Simulation summary

formula & system & theory & remark & result \\
\hline
clean Si(001)-2×1 & reaction P (second layer) + Si (top layer) → P (top layer) + Si (second layer) (direct exchange between the top two layers; the two bonded atoms swap places directly, with no adatom or vacancy to help), 2.36 nm² cell & rev-vdW-DF2//r2SCAN+rVV10 & not checked against measurements; a bare dimer is flat rather than buckled in some state & energy of reaction to the product, lowest-energy site found -0.59 eV \\
amorphous Ga$_{2}$O$_{3}$ & O atom (bonded to 3 Ga; 3.55 Å from the defect) at an O vacancy holding two H (charge +2; as one H on metal and a hydroxyl; the missing O was bonded to 3 Ga; nearest metals Ga at 1.8 Å, Ga at 1.9 Å, Ga at 2.4 Å, Ga at 3.1 Å and Ga at 3.5 Å) & HSE06 on r2SCAN geometries & such values missed their lab check; a learned potential made the glass; the sign means little, as η is near 1 & ¹⁷O C_Q 3.13 MHz \\